Simulation summary

formula; method; remark; result
amorphous La0.66Zr0.34O1.67; r²SCAN; a learned potential made the glass; static dielectric constant 25.1
amorphous Ti75La19Ta6 oxide; r²SCAN; a learned potential made the glass; static dielectric constant 28.2
amorphous Sn74Ga26 oxide; r2SCAN with HSE06's shift; a learned potential made the glass; n (λ = 633 nm) 2.046
amorphous Co0.78B0.22; r²SCAN; a learned potential made the glass; "ρ 8.320 g cm⁻³; mean coordination number (MCN) 12.2; mean bond length 2.393 Å; formation energy E_f 0.0293 eV per atom"
amorphous Si–B–C (39 at.% Si, 16 at.% B and 45 at.% C, 2.474 g/cm3); r²SCAN; a learned potential made the glass; static dielectric constant 11.6
amorphous Sn0.7Ge0.3O2; r2SCAN+rVV10; a learned potential made the glass; "ρ 5.853 g cm⁻³; modulus of elasticity in tension 98.1 GPa; mean number of nearest neighbours around a cation 5.48; mean bond length 2.002 Å; formation energy E_f -1.70 eV per atom"
amorphous hafnium silicon oxynitride (Si/(Hf+Si) = 0.39, N/(N+O) = 0.24); r2SCAN with HSE06's shift; a learned potential made the glass; "calculated optical band gap Eg from the Tauc plot 4.40 eV; n (λ = 633 nm) 2.050"
amorphous Al0.5Ta0.5O2; r2SCAN with HSE06's shift; a learned potential made the glass; "calculated optical band gap Eg from the Tauc plot 4.93 eV; n (λ = 633 nm) 1.904"
amorphous As22Ge17S37Se24; r2SCAN with HSE06's shift; a learned potential made the glass; n (λ = 1550 nm) 2.410
amorphous Ge0.31Si0.28Te0.08Se0.33; r²SCAN; a learned potential made the glass; static dielectric constant 13.8
amorphous Ge0.12Sb0.18Te0.7; r2SCAN with HSE06's shift; "a learned potential made the glass; this method failed a lab check: Tauc gap, between like materials"; calculated optical band gap Eg from the Tauc plot 0.523 eV
amorphous Si74Na19Zr7 oxide; r2SCAN with HSE06's shift; a learned potential made the glass; "calculated optical band gap Eg from the Tauc plot 6.40 eV; n (λ = 633 nm) 1.516"